When AlHf4Zr [P-6, #174] is calculated with RPA@r²SCAN, the energy relative to the composition-weighted average of Hf5Al and Zr5Al in their P-62m forms is 2.864 meV atom⁻¹.